| compound | symmetry | system | theory | remark | result |
|---|---|---|---|---|---|
| β-Si3N4(0001) surface with 6.0 NH2 and 6.0 NH groups per nm² | - | etch step (*N)2(*NH)Si(NH2) + H2O(g) → (*N)(*NH)Si(NH2)(OH) + *NH (H2O breaking the Si-N back bond (to *N)), 1.50 nm² cell | transition-state theory on ωB97M-V//r2SCAN+rVV10 | r2SCAN+rVV10 missed its lab check on barriers; the saddle may be that of another motion | log10 of the reaction rate per free site (s⁻¹) from the gas at 1 Torr and 25 °C -32.5; log10 of the reaction rate per free site (s⁻¹) from the gas at 1 Torr and 250 °C -18.1; log10 of the reaction rate per free site (s⁻¹) from the gas at 1 Torr and 600 °C -10.3; log10 of the first-order rate constant in s⁻¹ for reaction of the adsorbed reactant at 25 °C -28.5; log10 of the first-order rate constant in s⁻¹ for reaction of the adsorbed reactant at 250 °C -11.5; log10 of the first-order rate constant in s⁻¹ for reaction of the adsorbed reactant at 600 °C -2.4 |
| AP-stacked bilayer HfS2 along the sliding path from AbC AcB to AbC BaC | - | at +4% biaxial strain, sites lettered from the bottom, anions in capitals | HSE06-D3(BJ) on r2SCAN+rVV10 geometries | not checked against measurements | change in the vacuum-to-vacuum electric potential difference, top minus bottom 19.9 mV; switchable vertical polarization in 2D (half the absolute difference in areal dipole density between the two states) 0.088 pC/m |
| W5Si3 | I4/mcm, no. 140 | V_W center, site of multiplicity 16 and symmetry m.. | RPBE + dilute-defect thermodynamics with r2SCAN vibrations | the same calculation in r2SCAN missed its lab check on diffusion in compounds | log10 of the equilibrium defect concentration per lattice site at 400 °C in the stoichiometric crystal -9.2; log10 of the equilibrium defect site fraction (per lattice site) at 400 °C, 0.2 at.% Si excess -7.9; log10 of the equilibrium defect site fraction (per lattice site) at 400 °C, 0.2 at.% W excess -9.7 |
| L21 ScNi2Ga | - | (001) top surface, current in that plane and perpendicular to [110], single crystal with fully diffuse surfaces | r2SCAN + a Boltzmann size-effect model | not checked against measurements; its bulk resistivity comes from a calculation that missed its lab check | resistivity at 295 K for a film thickness of 5 nm 27.6 μΩ cm; resistivity at 295 K for a film thickness of 10 nm 24.6 μΩ cm; resistivity at 295 K for a film thickness of 20 nm 23.1 μΩ cm |
| CH2CH(C)C(CCH)CHC(a) → CH2CHC(CCH)CHC(a) + C(a) on the ruthenium (10-15) surface | - | - | harmonic transition-state theory on optB88-vdW//rev-vdW-DF2 | the same calculation in rev-vdW-DF2 missed its lab check on barriers | log10 of the forward rate coefficient in s⁻¹ at 200 °C 8.7; log10 of the forward rate coefficient in s⁻¹ at 300 °C 9.5; log10 of the forward rate coefficient in s⁻¹ at 400 °C 10.2; log10 k_b (s⁻¹ per site, unit coverages) at 300 °C 0.1 |
| diamond cubic Si | Fd-3m, no. 227 | Cr_i center, charge +1, spin 5/2, about Td symmetry, nucleus: Cr with 10 Si at 2.47 to 2.76 Å, part of the defect and with the most spin | HSE06 | - | integrated spin magnetization in the atom's Voronoi volume 3.964 electrons; N_s↑ − N_s↓ in the atom's PAW sphere 0.032 electrons; spin-up minus spin-down p occupation in the atom's PAW sphere 0.038 electrons; d contribution to the site's PAW-sphere spin magnetisation 3.717 electrons |
| interstitial H in amorphous InGaZnO4 of low density (5.24 g/cm³) | - | - | HSE06 + transition-state theory with r2SCAN prefactors | a learned potential made the glass; the activation energy is too high, to judge by measurements | sample-to-sample σ of the diffusion activation energy E_a(D), charge +1, temperature range 100–400 °C 0.19 eV |
| germanium (100) surface in the 2×1 reconstruction with one chlorine atom at each end of every dimer | - | etch step (*Ge)2(*GeCl)GeCl + HF(g) → (*Ge)2(*GeCl)GeF + HCl(g) (HF replacing Cl), 1.28 nm² cell | HSE06-D3(BJ)//r2SCAN+rVV10 | its k-points omit Γ, so the gap may be too wide | slab LUMO energy vs. vacuum after reaction, with any gas-phase product removed -5.07 eV |
| Ti2AlC | P63/mmc, no. 194 | cobalt diffusion via vacancies, on Al's site, paired with a vacancy of Al | optB86b-vdW on r2SCAN geometries | the same calculation in r2SCAN missed its lab check; a lower path may be missing | Q at fixed vacancy concentration 0.57 eV |
| 4H-SiC(0001), with one H on each top Si atom, after adsorbing 12.2 H per nm² | - | reaction H(g) → H(surface), 0.98 nm² cell | r2SCAN+rVV10 | this method missed its lab check on metals; a rebuilt layer, which a real surface needn't reach; on the hexagonally stacked one of this polytype's two terraces | mean energy of reaction for building up this coverage from zero -2.13 eV |
| Ni5Al3 | Cmmm | Ni on Al's site, the 4j Al site, with the a axis shorter than b | PBEsol + dilute-defect thermodynamics | not checked against measurements | effective energy of formation of the defect at low temperature, stoichiometric crystal 1.04 eV |
| BN_ads → B_ads + N_ads on Al3Ti(110), Al-terminated | - | - | harmonic transition-state theory on r2SCAN+rVV10//rev-vdW-DF2 | the same calculation in rev-vdW-DF2 missed its lab check on barriers; the surface itself rearranges | log10 k_b (s⁻¹ per site, unit coverages) at 300 °C 10.0 |
| gaseous AlCl | - | name: aluminium monochloride | ωB97X-D3(BJ) | - | zero-point vibrational energy 0.030 eV; harmonic frequency ω_e 486 cm⁻¹ |
| methylated amorphous SiO2 with 2.8 × 10¹⁴ Si-CH3/cm² and 1.4 × 10¹⁴ OH/cm² (SiOCH model) | - | reaction C8H18O3P* + H* → OctPO3H2 at a full inhibitor layer of octylphosphonic acid (bound by OctPO3H2 + OH* → PC8H18O3* + H2O; 0.7 per nm²), 1.45 nm² cell | r2SCAN+rVV10 | crowded by its periodic images; one patch of a glass that a learned potential made; the saddle may be that of another motion; the slab may have a lower form | H–O separation at the saddle point for the bond that forms 3.28 Å; O–Si separation at the saddle point for the bond that forms 3.80 Å; d_TS(O–H) of the bond cleaved in the reaction 0.97 Å; d_TS(O–Si) of the bond cleaved in the reaction 1.90 Å; TS imaginary frequency (lower bound) 56 cm⁻¹; zero-point energy (ZPE) correction to the activation barrier -0.02 eV |
| the hcp Ru(0001) / Os2Al3-type Ru2Al3(110) junction | - | listed from the bottom up, matched at 15:3 surface cells, strained by up to 1.8%, each crystal's close-packed rows turned from the last one's by 25° | r2SCAN | this method missed its lab check; an idealized interface | work of adhesion between lower Ru and upper Ru2Al3 4.06 J m⁻² |
| AlN | P63mc, no. 186 | primary Al recoil, wurtzite structure, bonded to 4 N, 192-atom cell at 0 K, kicked along [-0.51 0.89 -0.38 -1], 42° from pointing at a bonded neighbour, on a line that passes 0.5 Å from the N atom 4.3 Å ahead, one trajectory after a recoil of 51.4 eV | r2SCAN molecular dynamics | - | potential energy relative to the perfect crystal at 3.52 fs 4.64 eV; potential energy relative to the perfect crystal at 4.72 fs 7.37 eV; potential energy relative to the perfect crystal at 7.21 fs 10.77 eV; potential energy relative to the perfect crystal at 10.57 fs 15.32 eV; potential energy relative to the perfect crystal at 15.88 fs 17.39 eV; potential energy relative to the perfect crystal at 23.79 fs 25.89 eV |
| C2(ads) → 2 C(ads) on NiSi2(111) (Si termination) | - | - | optB88-vdW//rev-vdW-DF2 | not checked against measurements | reaction energy at infinite separation of the adsorbed species 1.67 eV |
| HfO2 in the antipolar Pbca phase with Si substituting on 3.12% of cation sites and uncompensated V_O on 1.56% of O sites | - | stress-free, one quasi-random Hf31SiO63 cell | HSE06 on r2SCAN+rVV10 geometries | not checked against measurements | highest occupied state relative to that of the ferroelectric Pca2_1 phase (anion alignment) -1.25 eV; conduction-band-minimum shift from the polar Pca21 phase's value, anion-aligned -0.38 eV |
| gaseous MoF2Cl3 | - | name: trichlorodifluoromolybdenum | binary-encounter-Bethe (BEB) theory on Hartree-Fock orbitals with an ωB97M-V threshold | not checked against measurements; its ionization threshold is unsure; Hartree-Fock's electronic state may differ from DFT's | total electron impact ionisation cross-section at 100 eV 13.9 Å²; total electron impact ionisation cross-section at 200 eV 11.5 Å²; total electron impact ionisation cross-section at 500 eV 6.97 Å²; total electron impact ionisation cross-section at 1000 eV 4.29 Å² |
| gaseous AlH(iBu)⁺ | - | singlet, cation of: hydrido(isobutyl)aluminium | ωB97X-D3(BJ) | - | Al Hirshfeld charge 0.75 e; Hirshfeld charge on the terminal H atom bonded to the central Al -0.09 e; Hirshfeld charge on the isobutyl ligand 0.33 e |
| O-covered Ir(111) (0.25 ML, fcc sites, 2×2) | - | O atom (in C2H3O; bonded to C, and to Ir of the surface) of reacted acetic acid (split into C2H3O (on Ir and O) and OH (on Ir)), coverage 0.98 per nm² | PBEsol ΔSCF on r2SCAN+rVV10 geometries | not checked against measurements; other products may be lower | O 1s CLS vs. C-bonded O in gas-phase AcOH (WF of the adsorbate-free surface added) -1.18 eV |
| P42/nmc tetragonal modification of ZrO2 | - | clamped to the polar phase's (111) plane at -1% biaxial strain, in its own lowest orientation | LDA | not checked against measurements | short lattice constant of the pseudocubic cell 5.018 Å; length of the middle pseudocubic axis 5.020 Å; length of the longest pseudocubic cell edge 5.117 Å |
| single Ga adatom on a free-standing pristine hexagonal SiO2 bilayer | - | - | RPBE on r2SCAN+rVV10 geometries | the same calculation in r2SCAN+rVV10 missed its lab check | E_b at the lowest-energy site, relative to the free atom (positive = bound) -0.45 eV; energy at the top of the pass-through barrier, relative to the atom far from the sheet 1.64 eV |
| YNi4B | P6/mmm, no. 191 | (10-11) top surface, current along [-12-10], single crystal with fully diffuse surfaces | r2SCAN + a Boltzmann size-effect model | not checked against measurements; its bulk resistivity comes from a calculation that missed its lab check | resistivity at 295 K for a film thickness of 5 nm 50.2 μΩ cm; resistivity at 295 K for a film thickness of 10 nm 39.8 μΩ cm; resistivity at 295 K for a film thickness of 20 nm 34.1 μΩ cm |
| HfAl | Cmcm, no. 63 | off-center N_Al | r2SCAN | not checked against measurements | formation energy relative to the most stable N site in the extreme Hf-rich limit, where a native defect has zero formation energy 1.28 eV; formation energy relative to the most stable N site in the extreme Al-rich limit, where a native defect has zero formation energy 2.61 eV; formation energy relative to the most stable N site, at the midpoint of the chemical potential range 1.94 eV |
| polar Pca2₁ Hf0.5Zr0.5O2 containing La on 6.25% of cation sites together with compensating O-site vacancies on 1.56% of O sites | - | clamped to the polar phase's (111) plane at -2% biaxial strain, in its own lowest orientation, one quasi-random Hf15Zr15La2O63 cell | HSE06 on r2SCAN+rVV10 geometries | not checked against measurements | energy relative to the polar orthorhombic Pca2_1 film 0.0 meV per formula unit |
| gas-phase dissociation SbCl2(NMe2) → SbCl2 + NMe2 | - | - | ωB97M-V//ωB97X-D3(BJ) | not checked against measurements | bond dissociation energy D_0 2.37 eV |
| zincite (ZnO) | - | F_O–N_O pair, charge +1, spin 1/2, about Cs symmetry, nucleus: Zn with 1 N at 1.91 Å and 2 O at 1.92 Å, 1.91 Å from the atom with the most spin | r2SCAN on HSE06 geometries | - | zinc-67 nuclear quadrupole coupling constant (NQCC) 43.5 MHz; integrated spin magnetization in the atom's Voronoi volume 0.019 electrons |
| TiO2 (rutile) | - | (101) film at +1% biaxial strain, space group P21/c, the ideal rutile cell's axes | LDA | not checked against measurements; undoped rutile TiO2 comes out much too soft | point-charge polarization with formal ionic charges 0.0 μC cm⁻² |
| gaseous Sb(OMe)3 | - | name: trimethoxoantimony | ωB97M-V//ωB97X-D3(BJ) | - | Sb 5p character of the excess-electron orbital in the relaxed anion 76 %; O 2p character of the excess-electron orbital in the relaxed anion 20 %; root-mean-square (RMS) radius of the orbital occupied by the extra electron in the geometry-optimized anion 1.9 Å |
| polar Pca2₁ Hf0.5Zr0.5O2 containing Sc on 12.5% of cation sites together with compensating O-site vacancies on 3.12% of O sites | - | (001) film at 0% biaxial strain, one quasi-random Hf14Zr14Sc4O62 cell, single domain, axis 1 the long one and 3 along the polarization as counted from fluorite | r2SCAN | not checked against measurements | stiffness tensor element c11 328 GPa; stiffness tensor element c22 390 GPa; stiffness tensor element c33 402 GPa; stiffness tensor element c23 130 GPa; stiffness tensor element c13 102 GPa; stiffness tensor element c12 132 GPa |
| interstitial H in amorphous In-Ga-Zn oxide (In:Ga:Zn = 1:1:4) | - | Fermi level at the conduction band minimum, against ½H2 | HSE06 (relaxed in HSE06) | a learned potential made the glass; the activation energy is too high, to judge by measurements | inter-sample standard deviation of the lowest formation energy plus the long-range migration barrier, charge state +1 0.11 eV |